Calculated properties

[rVV10] Hf2TiSe3Te3 [P3m1], +3% uniaxial strain along [11-20]: volume = 28.0 Å^3/atom